Simulation summary

Within DFT-PBEsol, the (010) surface of GeSiO4 in Pc (5.1 Å film) is found to have an ionization potential of 8.29 eV. A 2D slab of BN (boron nitride) in #42 (3-layer-thick film) was studied in DFT (LDA), where its ionization potential equals 6.01 eV. Within PBE+rVV10L, a 2D slab of brucite MgH2O2 (thickness 1 layer) is found to have an ionization potential of 4.50 eV. the In2GaAl2As5 (11-20) surface in #160 (8.3 Å thick) was studied in AM05, where its ionization potential equals 4.99 eV. A (110) film of InSb (about 11 Å thick) was studied in DFT-r2SCAN, where its ionization potential equals 4.71 eV. A 2D slab of Bi3SbS2TeSe3 in #8 (thickness 1 layer) was studied in r2SCAN+D4 (remark: doubtful), where its ionization potential equals 6.16 eV. Within HSE03, the KLaTi2O6 (100) surface in #121 (5.5 Å thick) is found to have an ionization potential of 5.88 eV. Within HSE06@PBE, the Sr2PdO3 (001) surface in #71 (12.7 Å thick) is found to have an ionization potential of 4.09 eV. the γ-copper iodide (110) surface in #216 (19.0 Å thick) was studied in DFT-r2SCAN, where its ionization potential equals 4.81 eV. Experimentally, CuI (F-43m) has an ionisation energy of 6 eV (photoemission threshold). A 2D slab of GaTe (gallium telluride) was studied in HSE06@PBE, where its ionization potential equals 5.66 eV. Within DFT-PBE, the fluorite cadmium fluoride (111) surface (19.0 Å thick) is found to have an ionization potential of 8.26 eV. When CdF2 (Fm-3m) is measured, the ionisation energy is 11.7 eV (photoemission threshold, UPS). A sheet of tetragonal BiOI in P4/nmm (3 layers) was studied in HSE06@PBE, where its ionization potential equals 6.83 eV. the GaAlN2 (11-20) surface in #156 (4.7 Å thick) was studied in DFT (LDA), where its ionization potential equals 5.76 eV. The (110) surface of cubic BAs in F-43m (13.5 Å film) was studied in DFT-PBE, where its ionization potential equals 5.00 eV. The (010) surface of Ga2AlN3 in Imm2 (9.5 Å film) was studied in DFT-PBEsol, where its ionization potential equals 5.93 eV. Within DFT-PBE, the AgScS2 (11-20) surface in #160 (3.8 Å thick) is found to have an ionization potential of 5.86 eV.